Computed values

Sc2Pd3Al (P-3m1) by PBEsol (remark: without LO-TO splitting) => highest optical phonon frequency at Γ 264 cm-1
(0001) AuAl surface (P63/mcm), t_film = 9.5 Å by r2SCAN+SOC => vacuum work function 4.7 eV
Pd2Au8Ag, (110) film, about 8 Å thick (on the ordered crystal's own axes), with Cu for the outermost Au by PBEsol => vacuum work function 5.0 eV
(11-20) MgPbS2 surface (R-3m), t_film = 5.8 Å by r2SCAN+rVV10 => IP 4.4 eV
Cu2GeS3 (Imm2), C substituting for S (next to 2 Cu and 2 Ge), 1 in 15 by r2SCAN+SOC => electronic density of states near the Fermi level (within about 0.4 eV) 0.294 states/eV per atom
(100) LaCuNiGe2 surface (I-4m2), t_film = 8.3 Å by PBEsol => vacuum work function 4.0 eV
CaIrO3 (P6322), Rh_{Ir} defect, on 1 of 6 sublattice sites by PBEsol+DMFT => largest long-lived d-shell local moment in the paramagnetic state 0.000 μB, largest instantaneous d-shell magnetic moment 1.143 μB
Ba3MgTaNbO9 (P3m1), Nb_{i}^0 defect, 30-site supercell by optPBE-vdW => total spin magnetic moment of the cell 2.91 μB, max. atomic spin moment m_s 1.606 μB
RbZnInAs2 (C2/m) by SG4 (remark: doubtful: it includes the strain energy of another functional's geometry) => E_form -0.3 eV atom⁻¹
HfSnS4 (P21/m) by HSE12 => calculated E_g 2.4 eV
Ta5Cu4Ge4 (I4/m) by r2SCAN => volume per atom 15 Å³/atom
La2FeCoO6 (R-3) by r2SCAN+rVV10 (remark: doubtful: it includes the strain energy of another functional's geometry) => E_form -2.8 eV atom⁻¹